With PBEsol on r2SCAN+rVV10 geometries, we obtain for a free-standing (-111) film of 6 cation layers cut from monoclinic (P21/c) ZrO2 (bare, doped with 2 Sc for Zr and 1 O vacancy per 44 Å² cell, dopants in the second cation layer) (remark: the same calculation in r2SCAN+rVV10 missed its lab check; includes a move of the O vacancy to the surface) an E_seg relative to the middle of the film (negative means favorable) of -0.297 eV per Sc.
With one-shot HSE06 on r2SCAN+rVV10 orbitals and geometries, we obtain for a freestanding 6-cation-layer (100) slab cleaved from bulk C2/m β-Ga2O3 (2×1 surface cell of 35 Å² with 1 Sc on Ga sites in the outermost cation layer, unterminated, Miller indices referred to a 12.2 × 3.0 × 5.8 Å cell) (remark: the same calculation in r2SCAN+rVV10 missed its lab check) an E_seg relative to the middle of the film (negative means favorable) of -0.158 eV per Sc.